Computed values

Crystal, Symmetry, System, Method, Remark, Result
Al₃GaN₂P₂, "P3m1, trigonal", +3% biaxial strain in the (0001) plane, MACE-MPA-0 (machine-learned potential), -, "energy relative to the unstrained cell 13.89 meV/atom; mean in-plane stress, positive in tension 4.555 GPa"
Sn₄SrSe₂S₃, "Immm, orthorhombic", -, vdW-DF2, doubtful, mean electron mass 0.23 m_e
ZnCu₂Cl₄, "P4̄2m, tetragonal", -, r2SCAN+D3(BJ), -, energy of formation -0.9 eV/atom
Cu₂SrSiS₄, "I4̄2m, tetragonal", "+3.6% biaxial strain in the (001) plane, other dimensions held", r²SCAN, -, lowest optical phonon at the zone centre (negative if imaginary) 21.15 cm⁻¹; mean electronic relative permittivity 6.093; long-wavelength refractive index (mean over directions) 2.468